{"formula": "ZnCu2Ge2", "sg": "#164", "xc": "r²SCAN", "calculated energy band gap [eV]": 0.00}
{"formula": "NbGe5", "sg": "I4/mcm", "xc": "r²SCAN", "ρ_calc [g/cm^3]": 6.70, "formation energy ΔEcp relative to the most competing phases [meV per atom]": 237, "cohesive energy Ec [eV per atom]": 4.23, "DOS at EF [per eV per atom]": 0.37}
{"formula": "Fe3Mn2Ge3", "sg": "#63", "case": "(0 0 1)-oriented surface", "xc": "r²SCAN", "E_surf [J m-2]": 1.16}
{"formula": "Mo2TiN4", "sg": "#58", "xc": "r²SCAN", "elastic shear modulus [GPa]": 188, "elastic modulus [GPa]": 457}